r2SCAN+rVV10 gives the reaction O-H* + CoCp2 → O-Co(C5H5)* + CpH (CoCp2 = bis(cyclopentadienyl)cobalt) at a full inhibitor layer of (dimethylamino)trimethylsilane (bound by SiMe3(NMe2) + H* → SiC3H9* + C2H7N; 2.8 per nm²), less one molecule per cell, on amorphous SiO2 surface bearing 4.1 OH groups per nm² (surface cell area 1.45 nm²) (remark: one patch of a glass that a learned potential made; the slab has a lower form) a transition-state H–C distance (reacting atoms) of 1.39 angstrom, a transition-state Co–O distance (reacting atoms) of 1.98 angstrom, a transition-state O–H distance (reacting atoms) of 1.23 angstrom, a shortest of 5 reacting Co–C distances in the TS geometry of 2.13 angstrom and a reacting Co-C distance at the transition state, longest of 5 of 3.33 angstrom.
r2SCAN+rVV10 predicts that the reaction N-H* + Ru(C6H6)(chd) → N-Ru(C6H6)(chd·H)* (Ru(C6H6)(chd) = (benzene)(1,3-cyclohexadiene)ruthenium) at a full inhibitor layer of acetylacetone (enol) (bound by Hacac + NH2* → C5H7O2* + NH3; 3.4 per nm²), less one molecule per cell, on amorphous Si3N4 with 4.3 NH2 and 4.3 NH per nm² (1.16 nm² cell) (remark: a spectator ligand has slipped on or left its metal; an unconfirmed saddle; one patch of a glass that a learned potential made; the slab has a lower form) has a transition-state H–C distance (reacting atoms) of 2.29 angstrom, a transition-state Ru–N distance (reacting atoms) of 2.20 angstrom, a transition-state N–H distance (reacting atoms) of 1.50 angstrom and a transition-state Ru–C distance (reacting atoms) of 2.23 angstrom.
r2SCAN+rVV10 gives the reaction O-H* + Ru(tmm)(CO)3 → O-Ru(CO)3(tmm·H)* (Ru(tmm)(CO)3 = tricarbonyl(trimethylenemethane)ruthenium) at a full inhibitor layer of 3-hexyne (bound by hexyne + H* → C6H11*; 2.5 per nm²) on amorphous HfO2 with 6.7 OH per nm² (1.19 nm² cell) (remark: one patch of a glass that a learned potential made) a transition-state H–C distance (reacting atoms) of 1.47 angstrom, a transition-state Ru–O distance (reacting atoms) of 2.32 angstrom, a transition-state O–H distance (reacting atoms) of 1.16 angstrom and a transition-state Ru–C distance (reacting atoms) of 3.22 angstrom.
r2SCAN+rVV10 gives the reaction O-H* + AlMe3 → O-AlMe2* + CH4 (AlMe3 = trimethylaluminium) at a full inhibitor layer of (dimethylamino)trimethylsilane (bound by SiMe3(NMe2) + H* → SiC3H9* + C2H7N; 2.7 per nm²) on amorphous Al2O3 surface bearing 7.2 OH groups per nm² (surface cell area 1.11 nm²) (remark: one patch of a glass that a learned potential made; the slab has a lower form) a transition-state H–C distance (reacting atoms) of 1.33 angstrom, a transition-state Al–O distance (reacting atoms) of 2.89 angstrom, a transition-state O–H distance (reacting atoms) of 1.29 angstrom and a transition-state Al–C distance (reacting atoms) of 2.19 angstrom.